Calculated properties

r²SCAN molecular dynamics gives the recoil ejection of MoF from the surface of (110) surface of molybdenum, initially bare, with 7.2 fluorine atoms added per square nanometer (single trajectory, E_recoil = 9.206 eV, whole-group kick of MoF (shared ligands counted) outward along the normal, 10 Mo-Mo + 1 Mo-F + 2 F-Mo anchoring bonds, Mo depth 1.40 Å below the highest atom, 0.84 nm² cell at 0 K) an upward displacement of the MoF after 158.82 fs of 3.51 Å, an upward displacement of the MoF after 211.13 fs of 4.02 Å and an upward displacement of the MoF after 279.78 fs of 4.52 Å.